Computed values

* V$_{12}$AlSb$_3$ (Pmmm): r2SCAN average QTAIM atomic volume of V 12.6 Å³, average QTAIM atomic volume of Al 13.5 Å³, average QTAIM atomic volume of Sb 22.6 Å³
* C$_8$H$_7$IO$_3$ (P$\bar{1}$): r2SCAN+rVV10 average QTAIM atomic volume of C 9.9 Å³, average QTAIM atomic volume of H 5.1 Å³, average QTAIM atomic volume of O 15.2 Å³, average QTAIM atomic volume of I 49.9 Å³
* gamma0-lithium zinc silicate: r2SCAN average QTAIM atomic volume of Li 3.0 Å³, average QTAIM atomic volume of Zn 10.6 Å³, average QTAIM atomic volume of Si 2.8 Å³, average QTAIM atomic volume of O 15.9 Å³
* Ca$_4$NpN$_4$ (C2/m): r2SCAN average QTAIM atomic volume of Ca 14.4 Å³, average QTAIM atomic volume of Np 15.9 Å³, average QTAIM atomic volume of N 17.0 Å³